First-principles data

manganese telluride (MnTe) (Cmcm, no. 63), -2% [010] uniaxial strain by DFT (PBEsol) -> D(E) averaged from about 0.4 eV below to about 0.4 eV above EF 0.718 states/eV per atom, largest local spin magnetic moment μ_spin 3.431 Bohr magnetons, ΔE vs. the undeformed cell 1.971 meV per atom, uniaxial stress (tension positive) -1.313 GPa [expt.: unstrained MnTe (NiAs type, P63/mmc): ordered moment 5 μB (for Mn)]